First-principles data

[r²SCAN] polar orthorhombic (Pca21) ZrO2 with La on 6.25% of the cation sites and compensating vacancies on 1.56% of the O sites, (001) film at -1% biaxial strain, one quasi-random Zr30La2O63 cell, lowest unconstrained path found for polarization reversal in 32 formula units (remark: not checked against measurements): barrier height for polarization switching = 30.5 meV per formula unit
[r2SCAN+rVV10] wurtzite GaN containing 16.7 at.% indium relative to total cations, film orientation (0001), +1% biaxial strain, single quasi-random Ga40In8N48 supercell, lowest unconstrained path located for switching 48 formula units (remark: not checked against measurements): barrier height for polarization switching = 113.3 meV per formula unit
[PBEsol] polar orthorhombic (Pca21) Hf0.5Zr0.5O2 with Ca on 6.25% of the cation sites and compensating vacancies on 3.12% of the O sites, (111) film, +2% biaxial strain, Hf15Zr15Ca2O62 SQS cell, homogeneous polarization switching via Pbcm with O crossing the cation planes (remark: not checked against measurements): barrier height for polarization switching = 147.4 meV per formula unit, energy offset of the reversed-polarization state from the starting state, without dopant migration = -0.9 meV per formula unit, half the switched polarization along c = 67.1 μC/cm2
[PBEsol] polar orthorhombic (Pca21) HfO2 with Y on 6.25% of the cation sites and Mo on 3.12% of the cation sites, stress-free, one quasi-random Hf29Y2MoO64 cell, lowest unconstrained path found for polarization reversal in 32 formula units (remark: not checked against measurements): barrier height for polarization switching = 46.9 meV per formula unit
[HSE06 on r2SCAN+rVV10 geometries] Ca,W-codoped polar orthorhombic ZrO2 (Pca2₁) with 3.12% Ca and 3.12% W on the cation sites, unstressed, one Zr30CaWO64 SQS, uniform polarization inversion, polar → tetragonal → reversed polar (remark: not checked against measurements): barrier height for polarization switching = 32.3 meV per formula unit
[PBEsol] polar orthorhombic (Pca21) Hf0.5Zr0.5O2 with Ba on 6.25% of the cation sites and compensating vacancies on 3.12% of the O sites, film orientation (111), 0% biaxial strain, single quasi-random Hf15Zr15Ba2O62 supercell, lowest unconstrained path located for switching 32 formula units (remark: not checked against measurements; the path passes a structure below both polar states): barrier height for polarization switching = 25.3 meV per formula unit
[r²SCAN] wurtzite ZnO with 8.33% Na and 8.33% Y on the cation sublattice, zero pressure, single Zn40Na4Y4O48 SQS realization, lowest switching path found with all atoms free to move independently, 48 f.u. (remark: not checked against measurements): barrier height for polarization switching = 42.5 meV per formula unit
[HSE06 on r2SCAN+rVV10 geometries] polar orthorhombic (Pca21) Hf0.5Zr0.5O2 with Gd on 12.5% of the cation sites and compensating vacancies on 3.12% of the O sites, (111) film, 0% biaxial strain, Hf14Zr14Gd4O62 SQS cell, homogeneous polarization switching via Pbcm with O crossing the cation planes (remark: not checked against measurements): barrier height for polarization switching = 192.1 meV per formula unit
[LDA] wurtzite Al0.75Sc0.25N with 4.17% Ca and 4.17% Si on the cation sublattice, zero pressure, single Al32Sc12Si2Ca2N48 SQS realization, lowest switching path found with all atoms free to move independently, 48 f.u. (remark: not checked against measurements): barrier height for polarization switching = 74.1 meV per formula unit
[LDA] wurtzite GaN with 8.33% Mg and 8.33% Si on the cation sublattice, film orientation (0001), -2% biaxial strain, single quasi-random Ga40Mg4Si4N48 supercell, lowest unconstrained path located for switching 48 formula units (remark: not checked against measurements): barrier height for polarization switching = 115.7 meV per formula unit
[PBEsol] Sc,V-codoped polar orthorhombic HfO2 (Pca2₁) with 9.38% Sc and 9.38% V on the cation sites, unstressed, one Hf26Sc3V3O64 SQS, uniform polarization inversion, polar → tetragonal → reversed polar (remark: not checked against measurements; the tetragonal structure is distorted): barrier height for polarization switching = 54.8 meV per formula unit, energy offset of the reversed-polarization state from the starting state, without dopant migration = 1.4 meV per formula unit, half the switched polarization along c = 45.9 μC/cm2
[r2SCAN+rVV10] wurtzite AlN with 12.5% Zn and 12.5% Ge on the cation sublattice, zero pressure, single Al36Zn6Ge6N48 SQS realization, lowest switching path found with all atoms free to move independently, 48 f.u. (remark: not checked against measurements): barrier height for polarization switching = 89.4 meV per formula unit
[r2SCAN+rVV10] Hf0.5Zr0.5O2, polar orthorhombic Pca21 structure, O sublattice 1.56% vacant with no charge compensation, (001) film, 0% biaxial strain, Hf16Zr16O63 SQS cell, homogeneous polarization switching via Pbcm with O crossing the cation planes (remark: not checked against measurements): barrier height for polarization switching = 139.9 meV per formula unit, energy offset of the reversed-polarization state from the starting state, without dopant migration = -0.1 meV per formula unit, half the switched polarization along c = 66.4 μC/cm2
[r2SCAN+rVV10] polar orthorhombic (Pca21) ZrO2 with Mg on 6.25% of the cation sites and compensating vacancies on 3.12% of the O sites, film orientation (001), 0% biaxial strain, single quasi-random Zr30Mg2O62 supercell, lowest unconstrained path located for switching 32 formula units (remark: not checked against measurements; the polar phase is strongly distorted; its saddle is one of uniform reversal): barrier height for polarization switching = 12.3 meV per formula unit
[HSE06 on r2SCAN+rVV10 geometries] wurtzite AlN with 12.5% Be and 12.5% Hf on the cation sublattice, zero pressure, single Al36Be6Hf6N48 SQS realization, lowest switching path found with all atoms free to move independently, 48 f.u. (remark: not checked against measurements): barrier height for polarization switching = 56.4 meV per formula unit
[r2SCAN+rVV10] polar orthorhombic (Pca21) HfO2 with La on 6.25% of the cation sites and compensating vacancies on 1.56% of the O sites, (111) film at 0% biaxial strain, one quasi-random Hf30La2O63 cell, lowest unconstrained path found for polarization reversal in 32 formula units (remark: not checked against measurements; the saddle is unconfirmed): barrier height for polarization switching = 35.5 meV per formula unit